crystal  symmetry  case  theory  remark  result
Ga3AsTe2  P63/mcm  -  r2SCAN  -  magnetic moment per atom 0.00 μB per atom
cubic CsHgCl$_3$  -  -  HSE06+D3  -  calculated minimum direct band gap 2.04 eV; D$_{calc}$ 4.99 g/cm3; ΔE vs. competing phases 16 meV/atom
Dy$_2$MgPd$_2$  P4/mbm  -  r2SCAN  4f moments left out  magnetic moment per atom 0.00 μB per atom
Be2SiO4  I-42d  (110) surface  r2SCAN  -  E$_{surf}$ 1.14 J m-2
GaAs containing 1×10¹³ Hg atoms/cm³ and strained by +0.6%  -  -  VASP (r2SCAN)  -  E$_{bind}$ 31.2 meV; ⟨r²⟩^(1/2) 3.11 nm; carrier freeze-out temperature 39.9 K
Os/Re/Rh(111) at 80 °C and 10000 Pa  -  -  RPBE  -  lowest swap energy with the first subsurface layer 0.22 eV; E$_{act}$ for O + H 1.76 eV; ΔE‡(OH + H) 0.70 eV
anti-CdCl2-type Cs$_2$O  -  interstitial H atom  r2SCAN+rVV10, against HSE06's band edges  -  distance of the deepest charge transition level from the closer band edge 0.06 eV; donor ionisation energy (E$_C$ − E$_D$) 0.06 eV; acceptor level of interstitial hydrogen above the valence-band maximum 2.21 eV
NbMoO$_5$Cl  P2$_1$/m  -  r2SCAN+rVV10  -  cell volume per atom 14.5 Å³/atom